(111)-oriented copper with 9.1 × 10¹⁴ hydrogen atoms/cm² added to its bare surface, recoil ejection of Cu from the surface, kick along the outward normal to Cu, 9 Cu-Cu and 2 Cu-H bonds to the surface, 0.93 Å below the highest atom, 0.66 nm² cell at 0 K, one trajectory at 5.27 eV recoil | r2SCAN molecular dynamics | Cu restoring force (t = 13.99 fs) 0.87 eV/Å | Cu restoring force (t = 27.19 fs) 1.09 eV/Å | Cu restoring force (t = 40.39 fs) 1.69 eV/Å | Cu restoring force (t = 55.79 fs) 1.97 eV/Å | Cu restoring force (t = 73.39 fs) 2.15 eV/Å | Cu restoring force (t = 97.59 fs) 1.48 eV/Å